Computed values

a single W adatom on Cu(111) with Bi in a quarter of its top layer; transition-state theory on PBEsol with r2SCAN+rVV10's prefactor (remark: not checked against measurements; the adatom is metastable, as it's lower once it enters or rearranges the surface; functionals disagree on its spin; the added element's arrangement is assumed; the prefactor is assumed, and may be tenfold off); rate per path of exchange with a surface atom (25 °C) 0.040 s⁻¹; rate per path of exchange with a surface atom (100 °C) 25 s⁻¹; rate per path of exchange with a surface atom (250 °C) 38000 s⁻¹; rate per path of exchange with a surface atom (400 °C) 2.2e+06 s⁻¹
a single Al adatom on Al(111) with Ag in a quarter of its top layer; transition-state theory on r2SCAN+rVV10 (remark: not checked against measurements; the added element's arrangement is assumed; the prefactor is assumed, and may be tenfold off); rate per path of exchange with a surface atom (25 °C) 29000 s⁻¹; rate per path of exchange with a surface atom (100 °C) 1.3e+06 s⁻¹; rate per path of exchange with a surface atom (250 °C) 9.8e+07 s⁻¹; rate per path of exchange with a surface atom (400 °C) 1.1e+09 s⁻¹